Simulation summary

reaction ScCp2Cl(g) + 4 Al(C2H5)3(g) → Al3Sc(s) + AlCl(g) + 2 CpH(g) + 12 C2H4(g) + 5 H2(g) by CCSD(T) with measured sublimation enthalpies and rev-vdW-DF2's formation energy of the solid => ΔHr at 298 K 12.31 eV
protonolysis reaction Hf(NH2)Cl3(g) + NH3(g) → Hf(NH2)2Cl2(g) + HCl(g) by PBE0-D3(BJ)//ωB97X-D3(BJ) (remark: the same calculation in ωB97M-V missed its lab check on transition metals' reaction enthalpies) => H(products) − H(reactants) at 298 K 85.5 kJ mol⁻¹
bare (100)-oriented silicon surface with asymmetric dimers in a primitive (2×2) pattern, F atom (bonded to C; one of 6 alike) of intact adsorbed hexafluorobutadiene, coverage 0.85 per nm² by PBEsol ΔSCF on r²SCAN+rVV10 geometries (remark: not checked against measurements) => F 1s binding energy shift with respect to the mean F bonded to C in the free C4F6 molecule (6 atoms) -3.26 eV
SiICH3(ads) → CH3(ads) + SiI(ads) on C54-TiSi2(131), Si/Ti-terminated, Miller indices referred to axes a < b < c by rev-vdW-DF2 => carbon-silicon distance in the activated complex (bond being broken) 2.27 angstrom, magnitude of the TS imaginary frequency with the slab atoms held fixed 250 cm-1, net charge on the adsorbate at the saddle point (Bader partitioning) -0.69 e, ΔZPE‡ (forward) -0.06 eV
O vacancy near the Al2O3/As-terminated GaAs(001) interface, 2.5 Å into the amorphous Al2O3 from interface 1, the upper As-terminated (001) face of GaAs against Al2O3, at a site bonded to 3 Al by r²SCAN (remark: one site in one model; shallow levels aren't counted) => defect charge q stable over the whole GaAs bandgap 0.00 e
amorphous Ga-Zn oxide (Ga:Zn = 2:1), O atom (neighbours Ga at 1.84 Å (which has 4 O), Zn at 1.92 Å (5 O), Zn at 2.02 Å (4 O), Zn at 2.18 Å (4 O)), defect-free, quenched sample 6, 1 eV broadening, energy scale calibrated to ZnO's measured peak by LAK with a full core hole on r²SCAN geometries (remark: such values missed their lab check; a learned potential made the glass) => O K-edge NEXAFS peak position (5th of 5) 545.3 eV
aqueous cleavage of the Ge-O bond of GeH(GeH3)2-OH (a cluster model of germanium) by acid hydrolysis with H3O⁺, 3 further explicit waters, etchant at 1 mol/L, associative path by PBE0-D3(BJ)/SMD//B3LYP-D4 (remark: this method missed its lab check; no saddle was found, so a constrained structure stands in for it) => Gibbs free energy of the first transition state (Ge-O bond formation) relative to the separated reactants at 25 °C 23.0 kJ mol⁻¹, G(TS2) − G(separated reactants) for the Ge–O bond-breaking step at 25 °C 26.2 kJ mol⁻¹
alpha-Al2O3 in R-3c, V_O-Zn_Al associate, charge 0, spin 1/2, about C1 symmetry, nucleus: O with 4 Al at 1.88 to 1.96 Å, 3.04 Å from the atom with the most spin by PBEsol on HSE06 geometries => ¹⁷O Fermi contact term -22.0 MHz, ¹⁷O anisotropic hfi parameter (A∥ − a)/2 -4.70 MHz, nuclear quadrupole coupling constant of ¹⁷O 2.57 MHz, spin density integrated over the atom's Voronoi cell 0.037 electrons
reaction Sc(cyclo[CCHCHCHCH])Cp2* → ScCp2* + cyclo[CCHCHCHCH]* on Sc/Si-terminated ScSi(010) (axes c < a < b) by harmonic transition-state theory on RPBE//rev-vdW-DF2 (remark: an adsorbate's ring lies on the surface, and has nearly left its metal; the saddle has no imaginary mode on a rigid slab; the barrier may be too low, as DFT didn't follow the whole path) => log10(kf/s⁻¹) at 200 °C 5.8, log10(kf/s⁻¹) at 300 °C 7.1, log10(kf/s⁻¹) at 400 °C 8.0
bare TiC(100) surface, ordered monolayer of the carboxylic acid C13H26O2 (R-COOH → RCOO* + ½ H2, R = dodecyl), 4.29 molecules per nm², 2 per cell by optB88-vdW on rev-vdW-DF2 geometries (remark: not checked against measurements) => ΔE_rxn per molecule (vs uncoated surface + gas, negative if favourable) -2.55 eV
Mn adatom on Zn(0001) by transition-state theory on PBEsol with r²SCAN+rVV10's prefactor (remark: the same calculation in r2SCAN+rVV10 missed its lab check on barriers; functionals disagree on its spin; only a scale, as the barrier is under 3 kT) => hop frequency per pathway in the easiest direction at 25 °C 1.1e+11 s⁻¹, hop frequency per pathway in the easiest direction at 100 °C 1.9e+11 s⁻¹, hop frequency per pathway in the easiest direction at 250 °C 3.5e+11 s⁻¹, hop frequency per pathway in the easiest direction at 400 °C 4.9e+11 s⁻¹
antiparallel bilayer of H-WTe2 in AbA BaB stacking, sites lettered from the bottom, anions in capitals by DFT-LDA (remark: not checked against measurements) => calculated Eg 1.00 eV
gaseous AlMeCl, name: chloro(methyl)aluminium by binary-encounter-Bethe (BEB) theory on G0W0 levels//ωB97X-D3(BJ) (remark: this method missed its lab check) => maximum total electron-impact ionization cross section 10.2 Å²
MoP in P-6m2, free-standing 1.66 nm diameter [10-10] nanowire, 84 atoms per repeat, as Mo42P42 by RPBE on rescaled r²SCAN geometries (remark: functionals differ widely on its moments) => max. site magnetic moment 0.68 Bohr magnetons, lowest site magnetic moment (largest moment taken as positive) -0.65 Bohr magnetons, Σμ_i over all atoms in the 84-atom cell 1.72 Bohr magnetons
amorphous In-Ga oxide (In:Ga = 2:1), O atom (bonded to 3 In and 1 Ga at 1.85 to 2.36 Å) (the lower in coupling of 2 such), defect-free, quenched sample 3 by r²SCAN (remark: such values missed their lab check; a learned potential made the glass) => C_Q (e²qQ/h) of ¹⁷O -2.60 MHz, electric field gradient asymmetry parameter 0.80
amorphous indium gallium oxide with an atomic In:Ga ratio of 1:5, O atom (bonded to 1 In and 2 Ga; 3.06 Å from the defect) at interstitial H (charge -1; as H on metal; nearest metals Ga at 1.9 Å, In at 1.9 Å, Ga at 3.0 Å, Ga at 3.2 Å and Ga at 3.5 Å) by LAK on r²SCAN geometries (remark: such values missed their lab check; a learned potential made the glass; usually not the lowest form at this charge) => C_Q (e²qQ/h) of ¹⁷O 4.47 MHz
ZnGaInO4 in P2/m, F_i-Sn_Ga associate, with its cations ordered, net spin 1 μB at charge +1 and 0 μB at charge 0 by DD-r²SCAN + one-dimensional multiphonon theory with HSE06 coupling (remark: one vibration describes it poorly; from an extrapolated curve; other routes probably dominate; such values missed their lab check badly, and real capture can be far faster) => hole-capture cross section of the 0 charge state at 300 K, direct multiphonon process 7.2e-17 cm²
GaAs, H_i-As_Ga associate, charge +1, C3v symmetry, local vibrational mode: the 2nd highest of 2, a bend or wag of H across its bond to As, 2-fold degenerate by RPBE at r²SCAN's lattice => harmonic frequency calculated in the 64-atom host supercell with one k-point 688 cm-1
wurtzite-phase AlN (0001) layer between two grounded Ru (0001) contacts, 8 cation planes thick, hcp Ru strained to fit the film, abrupt single-domain model, with 1/3 H added for each outermost cation at its top interface, polarized toward the top interface by RPBE on r²SCAN+rVV10 geometries (remark: not checked against measurements; sensitive to the k-mesh in the reference capacitor) => top-contact Schottky barrier for electrons minus that of the stoichiometric contact -0.09 eV
reaction Co(acac)3* → Co(acac)2* + acac* on Co/Si-terminated CoSi(100) precovered with 5.1 Cl per nm², 1.56 nm² cell, acac: acetylacetonate by harmonic transition-state theory on rev-vdW-DF2 (remark: this method missed its lab check on clean surfaces' barriers; only an estimate, as no saddle converged; may be too fast, as any rise to the separated fragments isn't counted) => log10(kf/s⁻¹) at 200 °C -3.9, log10(kf/s⁻¹) at 300 °C -1.5, log10(kf/s⁻¹) at 400 °C 0.2, log10 of the reactive uptake coefficient at 300 °C, excluding site blocking by the layer -14.9
bare GaN(10-10), F atom (bonded to W; F-W 1.84 Å; one of 2 alike) of intact adsorbed WF6, coverage 1.01 per nm² by r²SCAN ΔSCF on r²SCAN+rVV10 geometries (remark: its lab check passed, but had no case like this; partly dissociated, with a bond stretched by over 18%; less sure, as electrons probably drifted into a level that the hole pulls down) => BE(F 1s) relative to E_vac of the surface prior to adsorption (single-line experimental calibration) 690.24 eV
bare Si0.5Ge0.5(100)-p(2×2) with asymmetric dimers, one impact of a neutral 35 eV Ar atom, incident along the normal, aimed at a point 0.1 Å from the highest atom, which is Ge, on a line that passes 0.09 Å from Ge at the top and 1.84 Å from Ge 1.7 Å below the top, slab at 0 K, depths below the host's highest atom, negative above it by r²SCAN molecular dynamics (remark: one trajectory, not a mean) => projectile dNN (t = 1 fs) 3.87 angstrom, projectile dNN (t = 6 fs) 3.22 angstrom, projectile dNN (t = 11 fs) 2.57 angstrom, projectile dNN (t = 16.2 fs) 1.94 angstrom, projectile dNN (t = 23.4 fs) 1.39 angstrom, projectile dNN (t = 43.8 fs) 3.61 angstrom
beta-Si3N4, Ti_Si-C_Si associate, charge +1, spin 1/2, about C1 symmetry, nucleus: N with 3 Si at 1.74 to 1.75 Å, 2.81 Å from the atom with the most spin by HSE => principal component of A(¹⁴N) with the smallest absolute value 2.11 MHz, ¹⁴N HFC principal value Aii (second largest in magnitude) 2.12 MHz, ¹⁴N hyperfine A-tensor eigenvalue with the largest absolute value 12.4 MHz, core contribution to A_iso(¹⁴N) -3.22 MHz
hydrogen interstitial (H_i) in a-In-Ga-Zn-O with In:Ga:Zn = 2:1:2, charge -1, as a hydroxyl whose O is bonded to Ga at 2.10 Å, Zn at 2.14 Å, In at 2.19 Å, with the next O 2.26 Å from H by r²SCAN (remark: a learned potential made the glass; this method's wavenumbers just missed their lab check) => harmonic wavenumber of the O–H stretching mode 3547 cm-1, R_O-H 0.971 angstrom, Bader charge on H 0.53 e
amorphous 3:2:1 indium-gallium-zinc oxide, Ga atom (neighbours O at 1.88, 1.91, 1.91 and 2.00 Å; H at 1.69 Å; nearest metal Zn at 2.91 Å; 1.69 Å from the defect) at interstitial H (charge -1; as H on metal; nearest metals Ga at 1.7 Å, In at 2.1 Å, In at 2.1 Å, In at 2.9 Å and Ga at 3.2 Å) by LAK ΔSCF on r²SCAN geometries (remark: not checked against measurements; a learned potential made the glass; usually not the lowest form at this charge; without the cell's charged background, about 0.2 eV higher per unit of positive charge) => Ga 2p BE shift vs. mean Ga BE of the defect-free film -0.13 eV
an extra H atom in amorphous W64B20N16, mean over cells, most stable site half filled in equilibrium with ideal H2 gas by PBEsol on rescaled r²SCAN geometries (remark: not checked against measurements; a learned potential made the glass) => log10 gas pressure (bar, 25 °C) 0.8, log10 gas pressure (bar, 100 °C) 2.0, log10 gas pressure (bar, 400 °C) 4.3
F-43m phase of GaSb with Be-for-Ga substitution at 6.25% of the Ga positions (doping level 1.1×10²¹ cm⁻³), periodic array of neutral dopants, at the undoped r2SCAN+rVV10 lattice, no spin-orbit coupling by r²SCAN (remark: not checked against measurements) => EV − EF 0.380 eV, distance of the Fermi level below the bottom of the conduction band 0.970 eV
Ge, migration of the O interstitial, path: the lowest for long-range travel, charge 0 by HSE (remark: the same calculation in r2SCAN missed its lab check) => lowest principal value of the migration dipole tensor, P_saddle − ⟨P_ground⟩ with the ground state averaged over its orientations (positive when it dilates the lattice) -9.9 eV, middle eigenvalue of ΔP = P_saddle − ⟨P_ground state⟩, with ⟨ ⟩ the average over orientations (positive for lattice expansion) 0.5 eV, largest principal value of the saddle-point elastic dipole tensor relative to the orientationally averaged ground-state dipole tensor (positive for lattice expansion) 5.6 eV
the reaction CH2CCHCCH2* → CH2CCHCCH* + H* on Al/Cu-terminated η2-CuAl(001) (axes b < c < a) by rev-vdW-DF2 (remark: this method missed its lab check) => Ea from the adsorbed reactant 1.46 eV
hafnon (HfSiO4), Mn_Hf defect, charge +1, spin 2, about Cs symmetry, nucleus: O with 1 Si at 1.57 Å and 1 Hf at 2.07 Å, 2.74 Å from the atom with the most spin by r²SCAN on HSE06 geometries (remark: the ground state is unsure) => nuclear quadrupole coupling constant of ¹⁷O 3.45 MHz, spin density integrated over the atom's Voronoi cell 0.159 electrons
Hf in P63/mmc, Cl migration by the interstitial mechanism, in the slowest direction, along [001] by r²SCAN+rVV10 + harmonic transition-state theory on rescaled r²SCAN geometries and vibrations (remark: not checked against measurements) => common logarithm of the diffusion constant in m² s⁻¹ at 100 °C -36.1, common logarithm of the diffusion constant in m² s⁻¹ at 400 °C -22.7, common logarithm of the diffusion constant in m² s⁻¹ at 800 °C -16.4, diffusion activation energy Q (from the slope of the Arrhenius plot at 400 °C) 2.23 eV, common logarithm of the diffusion frequency factor D₀ in m²/s at 400 °C -6.0
α-Ga2O3 (R-3c) with Cl/(Cl+O) = 4.17% (2.6×10²¹ cm⁻³), periodic array of neutral dopants, at the undoped r2SCAN lattice, no spin-orbit coupling by r²SCAN (remark: the same calculation in HSE06 missed its lab check) => rigid-band optical mass m*_opt along c of the undoped crystal at matched electron density 0.563 m_e, basal-plane (⊥ c) electron conductivity mass of the pristine host under equivalent rigid-band n-type doping 0.526 m_e